* CH3F exchanging with F2Si in an F-capped Si2O2 ring: CCSD(T) at the basis limit barrier 1.948 eV, reaction energy -1.958 eV